formula & functional & remark & d$_{TS}$(Hf-O), breaking bond [angstrom] & O···H distance in the TS geometry (bond making) [angstrom] & abs(ν$_{imag}$) at the TS, rigid slab [cm-1] & net atomic Bader charges summed over the adsorbate in the transition state [e] & zero-point energy contribution to the forward activation barrier [eV] \\
\hline
reaction Hf(CH3O)(MeCp)2(CH3)* + H* → Hf(MeCp)2(CH3)* + CH3OH* on Hf/N-terminated HfN(100) & rev-vdW-DF2 & the barrier may be far too high, as the path may not begin at the reactant's lowest pose & 2.78 & 1.17 & 825 & -0.14 & 0.08 \\